Computed values

## Ir (space group Fm3̄m, cubic), substitutional calcium
LAK + defect scattering theory results
remark: spin-orbit coupling would change it
residual resistivity per atomic percent in the dilute limit: 4.11 μΩ cm per at.%

## AbC/AcB structure of antiparallel (AP) bilayer SnSe₂, compressed along the stacking direction at 2 GPa, stacking written bottom first, anions in caps
HSE06 on r2SCAN+rVV10 geometries results
remark: not checked against measurements
top of the valence band at 0.29 of the distance from Γ to M referred to the vacuum level above: -6.469 eV
layer-projected weight of the valence band maximum (VBM) on layer 1 from the bottom: 58 %
layer-projected weight of the valence band maximum (VBM) on layer 2 from the bottom: 42 %
CBM energy at the M point referenced to the top-surface vacuum level: -5.154 eV
layer-projected weight of the conduction band minimum (CBM) on layer 1 from the bottom: 34 %
layer-projected weight of the conduction band minimum (CBM) on layer 2 from the bottom: 66 %